First-principles data

tetragonal HgAg₂GeTe₄ in I-42m; r²SCAN+rVV10; stiffness coefficient c11: 55.9 GPa; stiffness coefficient c12: 39.1 GPa; stiffness coefficient c13: 41.1 GPa; stiffness coefficient c33: 56.5 GPa; stiffness coefficient c44: 18.4 GPa; stiffness coefficient c66: 19.2 GPa
Mg4InGa in C2/m; DFT (r2SCAN); stiffness coefficient c44: 16.6 GPa; stiffness coefficient c55: 20.7 GPa; stiffness coefficient c66: 16.6 GPa; stiffness coefficient c15: -2.0 GPa; stiffness coefficient c25: 0.3 GPa; stiffness coefficient c35: -2.1 GPa